Simulation summary

Within r2SCANh, ordered CdSn₀.₅Ge₀.₅P₀.₅Sb₁.₅ [P1, No. 1] (remark: doubtful: it includes the strain energy of another functional's geometry) is found to have an energy of mixing from Cd2Sn2PSb3 and Cd2Ge2PSb3 in the C2 structure of 3.287 meV/atom.